Relaxed structures from a DFT study of SiH3 adsorbed on Co/Si-terminated CoSi(100) precovered with 3.2 Me-amd per nm²

They can include metastable forms and reference structures, such as a clean host or a free molecule. Learned potentials proposed many of the starting structures, and made any amorphous part.

A slab (C20Co64H48N10Si65), relaxed in rev-vdW-DF2 with the first 64 atoms held:
207
Lattice="12.4992 0 0 0 12.4992 0 0 0 25" pbc="T T F"
Co 0 2.219 6
Co 6.25 2.219 6
Co 3.125 5.344 6
Co 9.374 5.344 6
Co 0 8.469 6
Co 6.25 8.469 6
Co 3.125 11.594 6
Co 9.374 11.594 6
Si 0.983 0 6.055
Si 7.232 0 6.055
Si 4.107 3.125 6.055
Si 10.357 3.125 6.055
Si 0.983 6.25 6.055
Si 7.232 6.25 6.055
Si 4.107 9.374 6.055
Si 10.357 9.374 6.055
Si 4.687 0.58 6.874
Si 10.937 0.58 6.874
Co 2.468 1.562 6.929
Co 8.718 1.562 6.929
Si 1.562 3.704 6.874
Si 7.812 3.704 6.874
Co 5.593 4.687 6.929
Co 11.842 4.687 6.929
Si 4.687 6.829 6.874
Si 10.937 6.829 6.874
Co 2.468 7.812 6.929
Co 8.718 7.812 6.929
Si 1.562 9.954 6.874
Si 7.812 9.954 6.874
Co 5.593 10.937 6.929
Co 11.842 10.937 6.929
Co 4.687 2.468 8.21
Co 10.937 2.468 8.21
Co 1.562 5.593 8.21
Co 7.812 5.593 8.21
Co 4.687 8.718 8.21
Co 10.937 8.718 8.21
Co 1.562 11.842 8.21
Co 7.812 11.842 8.21
Si 0.58 1.562 8.264
Si 6.829 1.562 8.264
Si 3.704 4.687 8.264
Si 9.954 4.687 8.264
Si 0.58 7.812 8.264
Si 6.829 7.812 8.264
Si 3.704 10.937 8.264
Si 9.954 10.937 8.264
Co 5.344 0 9.139
Co 11.594 0 9.139
Si 3.125 0.983 9.084
Si 9.374 0.983 9.084
Co 2.219 3.125 9.139
Co 8.469 3.125 9.139
Si 0 4.107 9.084
Si 6.25 4.107 9.084
Co 5.344 6.25 9.139
Co 11.594 6.25 9.139
Si 3.125 7.232 9.084
Si 9.374 7.232 9.084
Co 2.219 9.374 9.139
Co 8.469 9.374 9.139
Si 0 10.357 9.084
Si 6.25 10.357 9.084
Co 0.017 2.221 10.414
Co 6.262 2.225 10.419
Co 3.151 5.361 10.411
Co 9.393 5.363 10.422
Co 0.017 8.479 10.428
Co 6.265 8.484 10.424
Co 3.135 11.585 10.422
Co 9.392 11.581 10.419
Si 4.115 3.124 10.488
Si 10.358 3.131 10.472
Si 0.984 6.264 10.487
Si 7.235 6.253 10.499
Si 4.102 9.364 10.5
Si 10.366 9.362 10.508
Si 0.985 12.467 10.494
Si 7.23 12.49 10.47
Si 1.583 3.696 11.246
Si 10.959 0.544 11.311
Si 4.698 0.556 11.324
Co 2.49 1.495 11.308
Co 8.72 1.523 11.273
Si 7.81 3.68 11.294
Co 5.608 4.669 11.345
Si 4.711 6.806 11.33
Si 10.954 6.809 11.337
Si 7.84 9.94 11.319
Co 5.585 10.937 11.336
Co 11.847 4.67 11.357
Co 2.481 7.784 11.361
Co 8.727 7.799 11.364
Si 1.578 9.916 11.352
Co 11.86 10.906 11.363
Co 10.972 2.457 12.541
Co 4.72 2.455 12.575
Co 1.603 5.582 12.552
Co 7.854 5.565 12.59
Co 4.722 8.702 12.604
Co 10.968 8.683 12.615
Co 1.592 11.825 12.617
Co 7.849 11.871 12.581
Si 0.588 1.5 12.764
Si 6.819 1.548 12.818
Si 3.758 4.688 12.839
Si 9.959 4.682 12.822
Si 6.861 7.782 12.805
Si 3.7 10.909 12.829
Si 9.985 10.893 12.805
Si 0.591 7.791 12.87
Co 2.267 3.064 13.263
Si 9.439 0.942 13.391
Co 8.491 3.044 13.356
Si 6.332 10.288 13.42
Si 0.176 3.937 13.452
Co 5.414 6.148 13.491
Co 11.588 6.138 13.53
Co 2.281 9.24 13.52
Co 8.484 9.322 13.518
Co 11.581 12.403 13.521
Si 3.21 0.94 13.567
Si 6.349 4.029 13.637
Si 3.183 7.101 13.603
Si 9.411 7.163 13.645
Co 5.318 12.382 13.567
Si 0.084 10.287 13.664
H 11.46 6.346 15.097
H 2.368 4.848 15.329
N 3.071 1.046 15.407
H 1.154 1.852 15.365
Si 11.78 4.718 15.396
N 5.681 6.244 15.414
N 2.751 6.892 15.401
N 5.177 0.135 15.484
H 11.284 1.972 15.509
N 6.161 3.988 15.486
H 8.714 5.036 15.547
N 8.981 7.097 15.463
H 0.068 8.131 15.499
H 4.985 8.222 15.504
N 2.564 9.175 15.456
N 8.797 9.386 15.458
N 12.245 10.191 15.489
H 9.011 11.462 15.498
N 11.667 12.423 15.458
H 6.826 2.026 15.557
H 2.355 11.24 15.59
H 7.181 12.19 15.595
H 6.693 8.031 15.82
H 10.587 3.949 15.852
C 5.712 7.573 16.008
C 4.139 0.64 16.126
C 1.946 1.655 16.097
C 5.928 5.161 16.131
C 2.679 5.603 16.068
C 2.712 8.037 16.113
C 8.927 8.264 16.138
C 11.236 1.112 16.183
C 6.682 2.862 16.249
C 8.892 5.877 16.231
C 12.242 8.918 16.19
C 2.703 10.407 16.211
C 8.97 10.623 16.202
C 11.952 11.335 16.151
C 6.3 12.116 16.234
H 10.177 1.015 16.504
H 3.643 5.283 16.484
H 11.228 8.654 16.525
H 3.763 10.591 16.465
H 6.147 11.044 16.47
H 2.213 2.619 16.567
H 7.664 3.089 16.708
H 0.057 4.969 16.659
H 9.81 5.67 16.809
H 9.91 10.613 16.762
H 1.535 0.989 16.873
H 1.925 5.614 16.866
H 8.064 5.936 16.945
H 8.161 10.793 16.927
H 5.991 2.541 17.044
H 11.844 1.334 17.075
H 5.519 7.593 17.092
H 0.412 8.909 17.061
H 6.516 0.159 17.171
H 2.123 10.4 17.152
C 4.047 0.753 17.628
C 5.904 5.112 17.644
C 2.888 7.994 17.613
C 8.969 8.22 17.649
C 11.975 11.37 17.664
H 3.862 1.796 17.93
H 3.301 7.033 17.938
H 3.567 8.792 17.943
H 3.194 0.162 17.997
H 5.101 4.429 17.968
H 9.714 7.497 18.01
H 7.989 7.897 18.039
H 0.384 11.892 18.013
H 4.944 0.397 18.14
H 6.84 4.712 18.06
H 5.718 6.088 18.099
H 1.932 8.14 18.142
H 9.193 9.196 18.088
H 11.975 10.369 18.106
H 11.115 11.923 18.066

A slab (C20Co64H48N10Si65), relaxed in rev-vdW-DF2 with the first 64 atoms held:
207
Lattice="12.4992 0 0 0 12.4992 0 0 0 25" pbc="T T F"
Co 0 2.219 6
Co 6.25 2.219 6
Co 3.125 5.344 6
Co 9.374 5.344 6
Co 0 8.469 6
Co 6.25 8.469 6
Co 3.125 11.594 6
Co 9.374 11.594 6
Si 0.983 0 6.055
Si 7.232 0 6.055
Si 4.107 3.125 6.055
Si 10.357 3.125 6.055
Si 0.983 6.25 6.055
Si 7.232 6.25 6.055
Si 4.107 9.374 6.055
Si 10.357 9.374 6.055
Si 4.687 0.58 6.874
Si 10.937 0.58 6.874
Co 2.468 1.562 6.929
Co 8.718 1.562 6.929
Si 1.562 3.704 6.874
Si 7.812 3.704 6.874
Co 5.593 4.687 6.929
Co 11.842 4.687 6.929
Si 4.687 6.829 6.874
Si 10.937 6.829 6.874
Co 2.468 7.812 6.929
Co 8.718 7.812 6.929
Si 1.562 9.954 6.874
Si 7.812 9.954 6.874
Co 5.593 10.937 6.929
Co 11.842 10.937 6.929
Co 4.687 2.468 8.21
Co 10.937 2.468 8.21
Co 1.562 5.593 8.21
Co 7.812 5.593 8.21
Co 4.687 8.718 8.21
Co 10.937 8.718 8.21
Co 1.562 11.842 8.21
Co 7.812 11.842 8.21
Si 0.58 1.562 8.264
Si 6.829 1.562 8.264
Si 3.704 4.687 8.264
Si 9.954 4.687 8.264
Si 0.58 7.812 8.264
Si 6.829 7.812 8.264
Si 3.704 10.937 8.264
Si 9.954 10.937 8.264
Co 5.344 0 9.139
Co 11.594 0 9.139
Si 3.125 0.983 9.084
Si 9.374 0.983 9.084
Co 2.219 3.125 9.139
Co 8.469 3.125 9.139
Si 0 4.107 9.084
Si 6.25 4.107 9.084
Co 5.344 6.25 9.139
Co 11.594 6.25 9.139
Si 3.125 7.232 9.084
Si 9.374 7.232 9.084
Co 2.219 9.374 9.139
Co 8.469 9.374 9.139
Si 0 10.357 9.084
Si 6.25 10.357 9.084
Co 0.009 2.219 10.418
Co 6.266 2.228 10.422
Co 3.146 5.339 10.417
Co 9.382 5.352 10.415
Co 0.015 8.48 10.421
Co 6.271 8.47 10.424
Co 3.137 11.603 10.423
Co 9.393 11.601 10.424
Si 4.112 3.117 10.5
Si 10.351 3.106 10.492
Si 0.985 6.247 10.471
Si 7.231 6.239 10.493
Si 4.114 9.373 10.485
Si 10.364 9.379 10.49
Si 0.978 12.493 10.5
Si 7.237 12.491 10.501
Si 10.945 0.542 11.338
Si 4.693 0.558 11.292
Si 1.582 3.681 11.306
Si 7.822 3.688 11.327
Co 11.845 4.663 11.3
Si 4.712 6.814 11.318
Si 10.973 6.812 11.296
Co 2.477 7.782 11.275
Co 8.728 7.793 11.326
Si 1.561 9.929 11.303
Si 7.843 9.92 11.334
Co 5.622 10.886 11.325
Co 2.476 1.536 11.353
Co 8.726 1.539 11.36
Co 5.603 4.666 11.355
Co 11.852 10.909 11.362
Co 4.719 2.441 12.598
Co 10.973 2.449 12.598
Co 1.605 5.615 12.566
Co 7.83 5.592 12.609
Co 4.75 8.745 12.589
Co 10.982 8.703 12.589
Co 1.598 11.811 12.594
Co 7.865 11.812 12.592
Si 0.599 1.509 12.798
Si 6.864 1.569 12.84
Si 3.72 4.639 12.786
Si 9.975 4.641 12.801
Si 6.827 7.769 12.816
Si 3.731 10.943 12.832
Si 0.587 7.799 12.874
Si 9.971 10.882 12.855
Co 5.375 12.443 13.337
Si 0.083 4.038 13.418
Si 9.507 7.085 13.406
Si 3.188 7.205 13.39
Co 2.251 9.307 13.37
Co 2.225 3.039 13.489
Co 8.511 3.064 13.482
Co 11.616 6.097 13.496
Co 5.308 6.152 13.525
Co 8.517 9.166 13.547
Co 11.626 12.39 13.497
Si 3.201 0.889 13.623
Si 9.415 0.915 13.632
Si 6.305 4.034 13.635
Si 0.106 10.287 13.649
Si 6.413 10.301 13.602
N 9.009 0.877 15.441
H 6.298 1.803 15.415
N 2.502 3.089 15.406
N 8.749 3.161 15.41
N 5.873 3.848 15.437
H 2.297 5.164 15.404
H 8.525 5.239 15.417
N 6.322 10.147 15.437
H 4.773 11.494 15.432
N 11.852 12.477 15.417
N 2.844 0.812 15.452
N 5.315 6.086 15.46
N 8.373 9.116 15.468
N 12.359 10.226 15.489
H 2.553 11.243 15.525
H 9.145 11.307 15.508
H 11.219 1.983 15.553
H 4.952 8.132 15.577
H 0.613 8.291 15.566
H 10.347 8.477 15.638
Si 11.881 5.807 15.742
H 0.434 1.732 15.766
C 11.95 1.305 16.007
C 2.684 1.991 16.107
C 8.897 2.05 16.106
C 5.928 2.563 16.116
C 2.39 4.347 16.127
C 8.741 4.431 16.128
C 5.536 4.964 16.124
C 7.314 9.541 16.124
C 12.082 11.389 16.132
C 4.885 7.251 16.222
C 5.281 10.84 16.158
C 2.589 12.101 16.212
C 8.915 12.138 16.183
H 11.89 4.388 16.298
H 0.666 6.349 16.315
C 9.453 8.55 16.262
C 0.378 9.104 16.26
H 4.927 2.244 16.437
H 3.828 7.148 16.544
H 9.713 4.628 16.601
H 9.207 7.535 16.62
H 4.53 10.151 16.586
H 7.888 11.995 16.56
H 3.271 4.544 16.75
H 10.887 6.42 16.696
H 1.619 12.175 16.711
H 1.499 4.359 16.771
H 1.316 9.361 16.789
H 7.97 4.461 16.913
H 6.59 2.579 16.993
H 12.157 8.717 16.998
H 5.678 11.485 16.963
H 3.343 11.914 16.992
H 9.606 12.097 17.04
H 11.828 1.328 17.101
H 5.504 7.418 17.118
H 9.695 9.176 17.141
C 2.67 1.984 17.617
C 8.954 2.021 17.614
C 5.465 4.94 17.636
C 7.218 9.403 17.624
C 12.031 11.335 17.643
H 7.585 8.418 17.942
H 11.307 10.563 17.948
H 3.38 1.25 18.024
H 8.199 1.329 18.019
H 1.666 1.711 17.986
H 9.935 1.657 17.954
H 2.911 2.968 18.03
H 5.394 3.923 18.034
H 4.61 5.517 18.011
H 6.189 9.519 17.979
H 8.795 3.008 18.056
H 6.373 5.404 18.058
H 7.84 10.159 18.133
H 0.498 11.045 18.082
H 11.725 12.285 18.09

A slab (C20Co64H48N10Si65), relaxed in rev-vdW-DF2 with the first 64 atoms held:
207
Lattice="12.4992 0 0 0 12.4992 0 0 0 25" pbc="T T F"
Co 0 2.219 6
Co 6.25 2.219 6
Co 3.125 5.344 6
Co 9.374 5.344 6
Co 0 8.469 6
Co 6.25 8.469 6
Co 3.125 11.594 6
Co 9.374 11.594 6
Si 0.983 0 6.055
Si 7.232 0 6.055
Si 4.107 3.125 6.055
Si 10.357 3.125 6.055
Si 0.983 6.25 6.055
Si 7.232 6.25 6.055
Si 4.107 9.374 6.055
Si 10.357 9.374 6.055
Si 4.687 0.58 6.874
Si 10.937 0.58 6.874
Co 2.468 1.562 6.929
Co 8.718 1.562 6.929
Si 1.562 3.704 6.874
Si 7.812 3.704 6.874
Co 5.593 4.687 6.929
Co 11.842 4.687 6.929
Si 4.687 6.829 6.874
Si 10.937 6.829 6.874
Co 2.468 7.812 6.929
Co 8.718 7.812 6.929
Si 1.562 9.954 6.874
Si 7.812 9.954 6.874
Co 5.593 10.937 6.929
Co 11.842 10.937 6.929
Co 4.687 2.468 8.21
Co 10.937 2.468 8.21
Co 1.562 5.593 8.21
Co 7.812 5.593 8.21
Co 4.687 8.718 8.21
Co 10.937 8.718 8.21
Co 1.562 11.842 8.21
Co 7.812 11.842 8.21
Si 0.58 1.562 8.264
Si 6.829 1.562 8.264
Si 3.704 4.687 8.264
Si 9.954 4.687 8.264
Si 0.58 7.812 8.264
Si 6.829 7.812 8.264
Si 3.704 10.937 8.264
Si 9.954 10.937 8.264
Co 5.344 0 9.139
Co 11.594 0 9.139
Si 3.125 0.983 9.084
Si 9.374 0.983 9.084
Co 2.219 3.125 9.139
Co 8.469 3.125 9.139
Si 0 4.107 9.084
Si 6.25 4.107 9.084
Co 5.344 6.25 9.139
Co 11.594 6.25 9.139
Si 3.125 7.232 9.084
Si 9.374 7.232 9.084
Co 2.219 9.374 9.139
Co 8.469 9.374 9.139
Si 0 10.357 9.084
Si 6.25 10.357 9.084
Co 0.019 2.229 10.425
Co 6.267 2.23 10.419
Co 3.135 5.334 10.417
Co 9.39 5.346 10.428
Co 0.013 8.465 10.422
Co 6.263 8.473 10.421
Co 3.142 11.602 10.414
Co 9.394 11.606 10.417
Si 7.236 -0.001 10.491
Si 4.108 3.116 10.489
Si 10.36 3.115 10.494
Si 0.982 6.236 10.484
Si 7.238 6.249 10.491
Si 4.111 9.371 10.484
Si 10.358 9.371 10.489
Si 0.983 12.491 10.492
Si 4.703 0.566 11.31
Si 10.962 0.552 11.329
Co 8.735 1.54 11.349
Si 1.6 3.678 11.328
Si 7.841 3.692 11.321
Co 5.599 4.671 11.31
Co 11.845 4.68 11.337
Si 4.705 6.804 11.309
Si 10.953 6.805 11.334
Co 2.482 7.755 11.301
Co 8.734 7.77 11.332
Si 1.562 9.906 11.298
Si 7.806 9.938 11.284
Co 5.603 10.921 11.343
Co 11.854 10.91 11.341
Co 2.479 1.531 11.358
Co 4.719 2.475 12.594
Co 10.966 2.452 12.604
Co 1.607 5.6 12.605
Co 7.861 5.619 12.603
Co 4.725 8.706 12.576
Co 10.97 8.708 12.579
Co 1.604 11.78 12.569
Co 7.853 11.826 12.579
Si 0.605 1.506 12.801
Si 6.857 1.541 12.774
Si 3.717 4.634 12.847
Si 9.951 4.657 12.819
Si 0.572 7.779 12.838
Si 6.827 7.787 12.845
Si 3.739 10.918 12.8
Si 9.99 10.93 12.822
Co 8.443 9.343 13.329
Si 0.092 4.004 13.416
Si 6.337 4.05 13.433
Co 2.255 9.268 13.373
Co 5.402 12.446 13.444
Co 2.232 2.999 13.544
Co 8.478 3.017 13.519
Co 5.354 6.098 13.521
Si 3.239 7.158 13.451
Co 11.658 12.389 13.491
Si 3.191 0.851 13.581
Si 9.437 0.872 13.601
Co 11.586 6.093 13.571
Si 9.495 7.235 13.588
Si 0.088 10.262 13.628
Si 6.302 10.314 13.621
H 8.027 8.894 15.3
H 3.341 11.082 15.32
N 5.661 0.08 15.376
N 2.761 0.588 15.368
N 9.021 0.662 15.402
H 11.366 1.996 15.408
N 8.698 2.935 15.449
N 9.437 7.348 15.418
H 5.604 8.239 15.434
N 5.867 10.293 15.43
H 9.553 11.15 15.368
N 11.905 12.474 15.416
N 2.475 2.866 15.491
N 11.421 6.199 15.502
N 12.362 10.209 15.475
H 6.608 1.937 15.631
H 4.869 2.008 15.569
H 8.58 5.01 15.567
H 0.333 8.186 15.56
H 2.742 4.927 15.684
H 0.904 5.678 15.691
Si 5.524 5.775 15.773
C 5.703 1.411 15.957
C 2.834 11.782 15.997
C 11.824 1.268 16.091
C 2.587 1.699 16.108
C 8.806 1.792 16.107
C 10.415 6.758 16.141
C 8.659 8.393 16.067
C 5.445 9.083 16.115
C 12.167 11.389 16.124
C 5.792 11.483 16.09
C 9.079 11.866 16.052
C 8.671 4.153 16.24
C 0.318 9.051 16.233
H 1.835 11.375 16.18
H 0.327 1.647 16.333
C 2.674 4.044 16.327
H 5.604 4.366 16.331
C 12.487 5.596 16.278
H 4.362 9.1 16.343
H 8.076 11.481 16.275
H 6.762 6.367 16.398
H 12.294 4.519 16.452
H 9.311 9.16 16.518
H 4.425 6.367 16.639
H 1.343 9.184 16.632
H 9.603 4.259 16.826
H 7.968 7.996 16.827
H 3.613 3.976 16.895
H 7.815 4.188 16.936
H 3.39 11.808 16.943
H 11.23 1.238 17.017
H 1.856 4.2 17.05
H 5.997 8.889 17.048
H 9.672 11.887 16.98
H 5.669 1.424 17.057
H 12.147 8.822 17.075
H 0.161 6.093 17.248
C 2.573 1.61 17.616
C 8.682 1.766 17.61
C 10.27 6.759 17.644
C 5.856 11.43 17.601
C 12.247 11.377 17.634
H 7.803 2.348 17.925
H 9.21 6.653 17.912
H 6.758 10.89 17.928
H 2.175 0.649 17.959
H 8.584 0.751 18.005
H 3.593 1.718 18.022
H 0.679 10.907 17.983
H 4.997 10.871 18.003
H 9.558 2.239 18.083
H 1.963 2.41 18.053
H 10.823 5.937 18.109
H 10.627 7.702 18.091
H 11.418 10.78 18.051
H 5.865 12.42 18.063
H 12.193 12.382 18.062

A slab (C20Co64H48N10Si65), relaxed in rev-vdW-DF2 with the first 64 atoms held:
207
Lattice="12.4992 0 0 0 12.4992 0 0 0 25" pbc="T T F"
Co 0 2.219 6
Co 6.25 2.219 6
Co 3.125 5.344 6
Co 9.374 5.344 6
Co 0 8.469 6
Co 6.25 8.469 6
Co 3.125 11.594 6
Co 9.374 11.594 6
Si 0.983 0 6.055
Si 7.232 0 6.055
Si 4.107 3.125 6.055
Si 10.357 3.125 6.055
Si 0.983 6.25 6.055
Si 7.232 6.25 6.055
Si 4.107 9.374 6.055
Si 10.357 9.374 6.055
Si 4.687 0.58 6.874
Si 10.937 0.58 6.874
Co 2.468 1.562 6.929
Co 8.718 1.562 6.929
Si 1.562 3.704 6.874
Si 7.812 3.704 6.874
Co 5.593 4.687 6.929
Co 11.842 4.687 6.929
Si 4.687 6.829 6.874
Si 10.937 6.829 6.874
Co 2.468 7.812 6.929
Co 8.718 7.812 6.929
Si 1.562 9.954 6.874
Si 7.812 9.954 6.874
Co 5.593 10.937 6.929
Co 11.842 10.937 6.929
Co 4.687 2.468 8.21
Co 10.937 2.468 8.21
Co 1.562 5.593 8.21
Co 7.812 5.593 8.21
Co 4.687 8.718 8.21
Co 10.937 8.718 8.21
Co 1.562 11.842 8.21
Co 7.812 11.842 8.21
Si 0.58 1.562 8.264
Si 6.829 1.562 8.264
Si 3.704 4.687 8.264
Si 9.954 4.687 8.264
Si 0.58 7.812 8.264
Si 6.829 7.812 8.264
Si 3.704 10.937 8.264
Si 9.954 10.937 8.264
Co 5.344 0 9.139
Co 11.594 0 9.139
Si 3.125 0.983 9.084
Si 9.374 0.983 9.084
Co 2.219 3.125 9.139
Co 8.469 3.125 9.139
Si 0 4.107 9.084
Si 6.25 4.107 9.084
Co 5.344 6.25 9.139
Co 11.594 6.25 9.139
Si 3.125 7.232 9.084
Si 9.374 7.232 9.084
Co 2.219 9.374 9.139
Co 8.469 9.374 9.139
Si 0 10.357 9.084
Si 6.25 10.357 9.084
Co 0.001 2.222 10.429
Co 3.149 5.33 10.427
Co 9.387 5.353 10.431
Co 0.003 8.453 10.42
Co 6.269 8.481 10.422
Co 3.144 11.585 10.405
Co 9.387 11.609 10.43
Si 7.243 0.008 10.505
Co 6.255 2.24 10.454
Si 4.12 3.131 10.535
Si 10.354 3.122 10.508
Si 0.987 6.226 10.494
Si 7.229 6.243 10.496
Si 4.113 9.366 10.474
Si 10.355 9.373 10.478
Si 0.97 12.491 10.455
Co 2.489 1.532 11.23
Si 4.714 0.608 11.257
Si 10.949 0.556 11.343
Si 1.562 3.688 11.288
Si 4.703 6.805 11.318
Si 10.965 6.789 11.336
Co 2.487 7.741 11.31
Co 8.71 7.823 11.332
Si 1.57 9.91 11.258
Si 7.823 9.951 11.33
Co 5.604 10.926 11.323
Co 11.84 10.919 11.317
Co 8.737 1.558 11.372
Si 7.827 3.686 11.354
Co 5.601 4.667 11.414
Co 11.857 4.66 11.351
Co 1.582 11.816 12.535
Co 10.953 2.445 12.63
Co 1.622 5.568 12.607
Co 7.836 5.591 12.608
Co 4.705 8.729 12.56
Co 10.954 8.706 12.585
Co 7.834 11.833 12.617
Si 0.566 1.551 12.78
Co 4.797 2.451 12.825
Si 9.972 4.628 12.823
Si 0.576 7.713 12.804
Si 6.841 7.837 12.8
Si 3.722 10.861 12.798
Si 9.958 10.919 12.826
Si 6.933 1.521 12.851
Si 3.755 4.697 12.901
Si 3.097 0.83 13.251
Co 2.283 3.005 13.315
Co 2.188 9.296 13.319
Si 9.427 7.158 13.416
Si 0.093 10.214 13.398
Co 5.317 12.412 13.386
Co 5.375 6.245 13.509
Co 11.676 12.337 13.504
Co 8.484 3.04 13.573
Si 0.166 4.011 13.614
Co 11.585 6.085 13.568
Si 3.228 7.167 13.571
Co 8.48 9.291 13.571
Si 6.289 10.265 13.61
Si 9.517 0.864 13.692
Si 6.351 4.094 13.706
H 5.337 12.28 14.92
Si 4.882 1.414 14.955
N 11.779 -0.001 15.429
H 1.298 2.14 15.418
N 5.415 6.744 15.398
N 3.147 7.169 15.419
N 6.128 10.036 15.447
H 1.354 12.202 15.446
N 9.528 0.505 15.517
H 10.536 3.094 15.534
N 8.473 3.409 15.488
N 0.311 3.968 15.466
N 11.686 5.971 15.521
H 7.445 6.245 15.46
H 1.093 7.471 15.476
N 8.409 9.691 15.493
H 4.042 10.032 15.465
H 7.474 0.251 15.55
N 6.239 3.965 15.567
H 4.18 4.296 15.636
H 10.493 9.604 15.581
H 10.22 7.417 15.725
H 3.64 1.27 15.824
H 5.91 1.658 16.009
C 10.704 0.272 16.146
C 1.075 2.936 16.145
C 6.706 6.755 16.086
C 4.329 7.072 16.076
C 1.955 7.594 16.142
C 7.281 9.939 16.142
C 0.503 12.123 16.133
C 9.738 3.408 16.211
C 7.405 3.736 16.202
C 12.339 5.016 16.166
H 7.064 7.782 16.224
C 4.875 10.247 16.154
C 8.284 0.455 16.261
C 5.008 4.089 16.329
C 11.01 6.966 16.332
C 9.646 9.738 16.264
H 2.007 8.658 16.445
H 2.041 3.308 16.531
H 0.449 11.064 16.46
H 4.753 11.287 16.512
H 9.967 4.421 16.576
H 11.685 7.786 16.645
H 8.046 1.391 16.785
H 9.772 10.707 16.762
H 4.779 3.16 16.882
H 0.711 0.247 17.018
H 0.512 2.49 16.983
H 1.785 6.982 17.041
H 9.682 8.957 17.041
H 4.793 9.582 17.019
H 8.296 12.143 16.997
H 9.726 2.732 17.084
H 5.048 4.904 17.06
H 6.676 6.261 17.069
H 10.535 6.542 17.237
C 4.304 7.258 17.578
C 7.21 10.07 17.648
C 10.787 0.333 17.656
C 7.507 3.882 17.702
C 0.055 5.031 17.66
H 1.08 4.714 17.901
H 3.69 8.119 17.872
H 6.589 10.928 17.941
H 11.483 1.132 17.959
H 8.208 4.692 17.962
H 5.305 7.386 18.001
H 9.817 0.542 18.117
H 12.393 6.022 18.095
H 3.847 6.373 18.052
H 6.743 9.17 18.081
H 8.196 10.179 18.107
H 11.18 11.893 18.077
H 7.903 2.963 18.162
H 6.542 4.099 18.167
H 11.873 4.322 18.163
